First-principles data

4H-SiC(0001), with one H on each top Si atom, etch step (*C)3SiH + HF(g) + HF(g) → (*C)3SiF + HF(g) + H2(g) (HF replacing H, with a second HF as the proton's relay), 0.98 nm² cell; r2SCAN+rVV10 (remark: on the hexagonally stacked one of this polytype's two terraces); bond length d_Si–F in the product for the bond formed in the reaction: 1.61 Å